| crystal | space group | system | functional | average nearest-neighbor distance ⟨d_NN⟩ [angstrom] | geometric slab thickness excluding atomic radii [angstrom] | minimum interatomic distance [angstrom] |
|---|---|---|---|---|---|---|
| SrAg2Te2 | P-3m1 | (10-11) surface, 3.5 Å film | DFT-HSE06 | 2.857 | 0.680 | 2.760 |